First-principles data

compound	symmetry	functional	computed energy gap at the LAK level [eV]
OsTeSe	P213	LAK	0.32